r²SCAN+rVV10 run on Cr(110) on ZnTiO3(10−14) (ilmenite structure) (remark: this method failed a lab check: a work of adhesion's change between two substrates) finished: work of separation = 2.18 J/m², work of adhesion (at most twice the metal's surface energy) = 2.18 J/m², contact angle = 108 degrees
r²SCAN with HSE06 band edges run on NbZn3 in contact with Si(111) (remark: this method failed its lab check) finished: electron barrier = 0.46 eV, hole barrier = 0.66 eV
r²SCAN+rVV10 with HSE06 band edges run on monolayer InSe on Ru(0001) (remark: this method failed a lab check: a barrier's change between two contacts, against spectra) finished: electron barrier = 0.408 eV, hole barrier = 2.004 eV
r²SCAN+rVV10 with HSE06 band edges run on Pt2Ge3(100)/ScAlN2(100) [wurtzite (11-20)] interface (remark: this method failed a lab check: a barrier's change between two metals on one substrate) finished: electron barrier = 2.78 eV, hole barrier = 1.43 eV
r²SCAN+rVV10 run on AlN(10-10)/Fe(110) interface (remark: this method missed its lab check) finished: static permittivity of the film along the normal = 7.88
r²SCAN+rVV10 run on Ca2Sn(001)/MgS(100) interface finished: work of separation = 0.58 J/m², shortest distance across = 2.86 Å, interface dipole = -0.25 eV
r²SCAN+rVV10 with HSE06 band edges run on cubic ZnS(110) grown on BaS(100) finished: valence offset (film less substrate) = -0.26 eV, conduction offset (film less substrate) = 0.08 eV
r2SCAN run on 4H-SiC–amorphous Mg0.6Sc0.4O1.2 interface (remark: a learned potential made the glass) finished: insulator density = 3.260 g/cm³, insulator's optical permittivity = 3.437
r²SCAN+rVV10 run on tetragonal GeO2(101)/B6O(10-11) interface finished: work of separation = 3.62 J/m², shortest distance across = 1.42 Å, interface dipole = -0.43 eV
r²SCAN+rVV10 with HSE06 band edges run on Si3Ge(112) [diamond structure (110)] grown on GaSb(110) finished: valence offset (film less substrate) = 0.11 eV, conduction offset (film less substrate) = 0.32 eV
r²SCAN+rVV10 run on TaB(010)/GeAsSe(001) interface (remark: this method failed a lab check: work of separation) finished: work of separation = 2.99 J/m²
r²SCAN with HSE06 band edges run on MoPt2Si3 in contact with InP(110) (remark: this method failed its lab check) finished: electron barrier = 0.38 eV, hole barrier = 0.96 eV
a dielectric-dependent hybrid with spin–orbit coupling run on BaHf0.5Sn0.5O3/BaZr0.5Sn0.5O3 on BaHf0.5Sn0.5O3(001) (remark: this method failed a lab check: barrier for electrons) finished: electron barrier from the first layer into the second = 0.069 eV
r²SCAN with hybrid band edges run on GaN–amorphous TixHf1−xO2 (x = 0.9) interface (remark: a learned potential made the glass; this method failed a lab check: barrier for electrons) finished: electron barrier = 0.662 eV
HSE06 run on zinc substituted for aluminum or gallium at the interface between AlAs and the GaAs(001) substrate, 1.56×10¹⁴ per cm² finished: segregation energy (from the interior of GaAs) = 0.04 eV, segregation energy (from the interior of AlAs) = -0.22 eV, partition energy (inside AlAs less inside GaAs) = 0.27 eV
r²SCAN+rVV10 with HSE06 band edges run on CuAl2(110)/GaSb(110) interface (remark: this method failed a lab check: a barrier's change between two metals on one substrate) finished: electron barrier = 0.36 eV, hole barrier = 0.26 eV